{"compound": "InGaZnO4", "space_group": "P2/m, monoclinic", "system": "Si substituting for Ga complexed with a missing Zn atom, Ga and Zn ordered in rows, charge 0, spin 1/2, about C1 symmetry, nucleus: O with 3 In at 2.09 to 2.10 Å, 3.07 Å from the atom with the most spin", "method": "HSE06", "remark": "this charge is never the stable one", "atomic p spin population ρ_p (PAW sphere) [electrons]": 0.027}